When In2O3 (Ia-3) at a substitutional Sc doping level of 1.9×10²¹/cm³ (6.25% of In positions) (periodic array of neutral dopants, site beside 6 O, at the undoped r2SCAN lattice, a competing form, moved to the site beside 6 O, site symmetry -3) is calculated with r²SCAN (remark: not checked against measurements), the energy relative to the preferred form with site symmetry 2 is 0.05 eV, the average Sc nearest-neighbor distance is 2.143 Å and the displacement of the Sc atom from its ideal lattice site is 0.00 Å.
We ran r²SCAN on Ia-3 In2O3 with 9.5×10²⁰ Zr atoms/cm³ occupying 3.12% of the In positions (periodic array of neutral dopants, site beside 6 O, at the undoped r2SCAN lattice, a competing form, moved to the site beside 6 O, site symmetry -3) (remark: not checked against measurements) and found that its energy relative to the preferred form with site symmetry 2 is 0.21 eV, its average Zr nearest-neighbor distance is 2.116 Å and its displacement of the Zr atom from its ideal lattice site is 0.00 Å.